Formula, Space group, Case, Theory, Remark, Result
CdSb2, I4122, "Pb substituting for Sb, 1 in 16", PBEsol, -, substitutional energy 0.81 eV
Ba₂TiSnO₆, "Fm3̄m, No. 225", "Al substitutional on Sn (Al_Sn), 1 in 4", MGGAC, -, calculated widest band gap in the vicinity of the Fermi level 3.558 eV; calculated energy gap between occupied and unoccupied states 0.000 eV
HfV₃C₄, "R3̄m, No. 166", "(112̄0) surface, 6.0 Å film", r2SCAN, -, average distance from each atom to its closest neighbor 1.976 Å; vertical distance between the film's topmost and bottommost nuclei 4.770 Å; shortest interatomic distance 1.908 Å
CoPtCu₄, "P3̄m1, No. 164", "(101̄0) surface, 4.5 Å film", LDA, -, DOS within ~0.2 eV of E_F 0.794 states/eV per atom; spin polarization near E_F -47.04 %; maximum spin magnetic moment on a single atom 1.662 Bohr magnetons
6H-perovskite Ba₃LaRu₂O₉, -, "neutral Ru self-interstitial (Ruᵢ), 30-atom cell", HSE03, -, total spin moment m_s of the cell 6 Bohr magnetons; maximum spin magnetic moment on a single atom 1.121 Bohr magnetons
MnAl₅, "P2₁/m, No. 11", -, AM05, -, DOS within ~0.4 eV of E_F 0.595 states/eV per atom
BaRhPtIn₂, "P4/nmm, No. 129", "(100) surface, 7.0 Å film", optB88-vdW, -, workfunction 3.36 eV
SrSn₂As₂, "R3̄m, No. 166", "(112̄0) surface, 4.2 Å film", HISS+SOC, doubtful: it includes the strain energy of another functional's geometry, specific surface energy 0.52 J m-2
Na₂H₄AlO₄Cl, "P4/nmm, No. 129", "neutral Al vacancy (V_Al), 48-atom cell, from the pure elements", TM, doubtful: it includes the strain energy of another functional's geometry, formation energy E_f 8.45 eV
V₃Rh₂Pt, "P4/mmm, No. 123", -, HSEsol, -, calculated E_g 0.00 eV
YAuCuIn, F-43m, "(110) surface, 7.1 Å film", r2SCAN, -, specific surface energy 1.14 J m-2
Mn₂ZnC, "R3̄m, No. 166", "(112̄0) surface, 8.4 Å film", PBEsol, -, DOS within ~0.2 eV of E_F 0.555 states/eV per atom; spin polarization near E_F -18.53 %; maximum spin magnetic moment on a single atom 2.434 Bohr magnetons